Simulation summary

Q: What does DFT (r2SCAN) give for F at the Σ11 (113)[1-10] symmetric tilt grain boundary in fcc Cu (most stable site, one solute atom per 0.85 nm²)?
A: The distance from the F solute to the nearest Cu atom is 2.09 Å, the Bader charge of the F solute is -0.76 e and the Voronoi cell volume of the F solute is 12.1 Å^3.